Simulation summary

## interstitial N at the (011) twin boundary in C54 TiSi2, most stable interstitial site, one solute atom per 1.13 nm², with a the shortest axis and c the longest
r²SCAN results
remark: not checked against measurements
segregation energy from an interstitial site in bulk TiSi2 (negative if bound): -0.31 eV

## interstitial F at the coincidence interface of C54 TiSi2(001) with Ta-terminated WC-type TaN(0001), solute coverage of one atom per 1.38 nm², surface unit cells matched 7:19, relative rotation 4.2°, -1.2% and -1.8% strain on TaN, a < b < c setting
r²SCAN results
remark: not checked against measurements; an idealized interface, with no sites tried inside the TaN; the host has moments that may be an artifact
segregation energy from an interstitial site in bulk TiSi2 (negative if bound) (most stable site): -2.82 eV